DFT results

When HfBr$_4$ on am-SiO$_2$ with a surface OH concentration of 4.1×10¹⁴ cm⁻² (molecular adsorption, coverage 0.69 nm⁻²) is calculated with rev-vdW-DF2//r²SCAN+rVV10 (remark: the same calculation in r2SCAN+rVV10 missed its lab check; distant slab atoms move, so it may depend on the cell's size; one small patch, and a learned potential made the glass; the surface is metastable, as it has a lower form), the ΔE$_{ads}$ (negative means binding) is -0.95 eV.